## orthorhombic B₃GaP₂Sb₂ in Cmm2
r2SCAN meta-GGA results
Hill shear modulus: 82.63 GPa
VRH-averaged elastic modulus E: 196.8 GPa
Poisson's ratio from the Hill-averaged bulk and shear moduli: 0.191
Vickers hardness (empirical model): 12.48 GPa
longitudinal wave speed c_L in a polycrystal: 6.567 km s⁻¹
speed of sound (shear waves, polycrystal): 4.059 km s⁻¹